Computed values

Crystal, System, Theory, Remark, Result
isolated slab with 8 metal-atom layers built from bulk P21/c Hf₀.₅Zr₀.₅O₂ in the (111) orientation, "49 Å² in-plane cell with alternate Hf and Zr layers, 4 O replaced by 4 × 2 F at each of the two surfaces", r2SCAN+rVV10, not checked against measurements, average metal–oxygen bond distance for O bonded to 3 cations on the side with the higher vacuum level 2.06 Å; mean QTAIM charge of O coordinated by 3 cations at the surface with the higher vacuum level -1.27 e; average metal–oxygen bond distance for O bonded to 4 cations on the side with the higher vacuum level 2.22 Å; mean QTAIM charge of O coordinated by 4 cations at the surface with the higher vacuum level -1.35 e
a free-standing (111) film of 5 cation layers cut from cubic P-43m HfO2, "at +3% biaxial strain, bare, held to its symmetry", r2SCAN+rVV10, not checked against measurements; keeps its phase only while its symmetry is held, mean bond length of oxygen with 3 cation neighbours on the positively polarised face 2.19 Å; average Bader charge on O atoms bonded to 3 cations at the positively polarized surface -1.34 e; mean bond length of oxygen with 4 cation neighbours on the positively polarised face 2.23 Å; average Bader charge on O atoms bonded to 4 cations at the positively polarized surface -1.35 e